Computed values

With DFT (r2SCAN), we obtain for Cu₄Ga₂Y₃ [#12] an electrons per atom (filled shells, Ga 4p) of 2.7 and a band centre from the Fermi level (filled shells, Ga 4p) of -2.12 eV. Calculations on Cu₃Ir₂Zn₄ [#12] with DFT (r2SCAN) yield a permittivity at 633 nm (ε1) of -9.8 and a permittivity at 633 nm (ε2) of 19. With r²SCAN+rVV10, we obtain for PtBr2 [R-3m] a mean Bader charge (Pt) of 0.36 e and a mean Bader charge (Br) of -0.18 e. With DFT (r2SCAN), we obtain for Ga₂Pd₂YZn [#164] (remark: metallic, and in good metals electrons carry most of the heat) an electronic thermal conductivity by Wiedemann Franz at 300 K of 29 W/(m K), a bulk over shear modulus of 3.94, a longitudinal sound speed of 4.21 km/s, a transverse sound speed of 1.84 km/s, a mean sound speed of 2.07 km/s, a Debye temperature of 237 K and a minimum lattice thermal conductivity of 0.65 W/(m K). Calculations on Tl3Pr2TmTe6 [C2/m] with hybrid DFT (HSE06) (remark: 4f levels left out) yield a calculated band gap of 0.94 eV. Calculations on Ba3ZrNb2O9 [P-3m1] with hybrid DFT (HSE06) yield a sizes of the largest moments within atomic spheres (Nb) of 0.36 μB. Calculations on CaK₂O₈S₂ [#166] with DFT (r2SCAN) yield an electrons per atom (filled shells, K 3p) of 6.0, a band centre from the valence band top (filled shells, K 3p) of -10.95 eV, an electrons per atom (filled shells, S 3p) of 1.2, a band centre from the valence band top (filled shells, S 3p) of -5.78 eV, an electrons per atom (filled shells, O 2p) of 5.0 and a band centre from the valence band top (filled shells, O 2p) of -2.53 eV. Calculations on Ca₃Ir₃La₂O₁₄ [#12] with DFT (r2SCAN) yield a mean Bader charge (Ca) of 1.61 e, a mean Bader charge (La) of 2.16 e, a mean Bader charge (Ir) of 2.16 e and a mean Bader charge (O) of -1.12 e. Calculations on Pd₃Pt₄Rh [#71] with DFT (r2SCAN) yield a unscreened plasma energy of free electrons of 7.34 eV, a least unscreened plasma energy over polarisations of 5.99 eV, a lowest plasmon of 23.12 eV, a plasmonic quality −ε1/ε2 at 633 nm of 1.5, a sunlight absorbed by an opaque piece of 17 % and a daylight through a 10 nm film of 20 %. Calculations on PdCrTaO6 [P42nm] with r²SCAN+U yield an electrons per atom (filled shells, Pd 4d) of 7.8, a band centre from the valence band top (filled shells, Pd 4d) of -4.26 eV, an electrons per atom (filled shells, Cr 3d) of 4.0, a band centre from the valence band top (filled shells, Cr 3d) of -2.41 eV, an electrons per atom (filled shells, Ta 5d) of 2.3 and a band centre from the valence band top (filled shells, Ta 5d) of -4.76 eV. Calculations on MgRh [#12] with DFT (r2SCAN) yield a reflectance (450 nm) of 61 %, a reflectance (550 nm) of 65 %, a reflectance (633 nm) of 62 % and a reflectance (650 nm) of 61 %. Calculations on N₂Tb₄Te₃ [#52] with r²SCAN+rVV10 yield a distance to the next valence band of 0.16 eV. Calculations on Bi₂RhSc₆ [#189] with DFT (r2SCAN) yield a mean Bader charge (Sc) of 1.31 e, a mean Bader charge (Rh) of -3.61 e and a mean Bader charge (Bi) of -2.12 e. Calculations on NaSbSn [#186] with r²SCAN+rVV10 yield a colour CIELAB (L*) of 74, a colour CIELAB (a*) of 0.00, a colour CIELAB (b*) of -4 and a colour CIELAB (C*) of 4. Calculations on ilinskite (Cl₃Cu₅NaO₈Se₂) with r²SCAN+U yield a magnetic moment of 0.00 μB/atom. Calculations on YPt8Ag3 [R3m] with DFT (r2SCAN) yield an absorption of a small sphere in water (400 to 700 nm) of 19 μm²/μm³ and an absorption of a small sphere in water (700 to 1350 nm) of 3.9 μm²/μm³. Calculations on recoil-free γ-ray resonance absorption by tin-119 in Pt₅Sc₆Sn [#10] with DFT (r2SCAN) yield an isomer shift against CaSnO3 or SnO2 (Sn) of 1.84 mm/s, a quadrupole splitting (Sn) of 0.33 mm/s, a field gradient Vzz (Sn) of -3.65 ×10²¹ V/m² and a field gradient's asymmetry (Sn) of 0.78. Calculations on FeIr₂Ta [#123] with DFT (r2SCAN) yield a mean interband ε2 from 800 to 2500 nm of 35. With DFT (r2SCAN), we obtain for Ge₂PtSr [#166] a calculated band gap of 0.00 eV. Calculations on AuO₁₂Sc₆ [#148] with DFT (r2SCAN) yield a resistivity times mean free path along worst axis of 99.4 ×10⁻¹⁶ Ω m² and a spin polarisation of current of -100 %. Calculations on TlPbBr3 [R3c] with r²SCAN+rVV10 yield an electron density of states mass of 3.9 m_e, an effective density of conduction states at 300 K of 1.9e+20 per cm³, a distance to the next conduction band of 0.00 eV, a hole mass of 0.59 m_e, a hole density of states mass of 0.57 m_e and an effective density of valence states at 300 K of 1.1e+19 per cm³. With DFT (r2SCAN), we obtain for CoCuPd₆ [#123] a states at the Fermi level of 1.06 per eV per atom. With r²SCAN+rVV10, we obtain for AcCeLi₂Te₄ [#10] a volume of 32.2 Å³/atom. Calculations on Co₃Si [#63] with DFT (r2SCAN) yield a log moment slope with log volume of 1.54 and a hydrostatic bulk modulus of 226 GPa.